Simulation summary

Ge diffusion in bulk hcp Ru / DFT (PBEsol) (remark: the same calculation in r2SCAN missed its lab check) / migration energy of the Ge–vacancy pair on Ru sites 2.14 eV